Calculations on a Pca2_1 HfO2 (011) slab in vacuum (8 cation layers) (polar axis c, with 1 NH3 taken up on each face per 37 Å² cell) with r²SCAN+rVV10 (remark: not checked against measurements; it may have no barrier to the lower form; only metastable) yield a mean bond length of NH2 bound to 1 cation (at the polarization's negative face) of 2.03 Å, a mean Bader charge of NH2 bound to 1 cation (at the polarization's negative face) of -0.58 e, a mean bond length of O bound to 2 cations (at the polarization's negative face) of 2.01 Å, a mean Bader charge of O bound to 2 cations (at the polarization's negative face) of -1.26 e, a mean bond length of O bound to 3 cations (at the polarization's negative face) of 2.09 Å and a mean Bader charge of O bound to 3 cations (at the polarization's negative face) of -1.30 e.